compound, case, functional, remark, Cl–B bond length [Å], r(Cl_ads–Al_surf) [Å], z − z(top heavy atom of the adsorbate-free surface) [Å]
bare α-Al2O3(0001), "Cl atom (in BCl2; bonded to B, and to Al of the surface; one of 2 alike) of reacted BCl3 (split into BCl2 (on Al and O) and Cl (on Al)), coverage 0.73 per nm²", r2SCAN+rVV10, other products may be lower, 1.97, 2.44, 2.3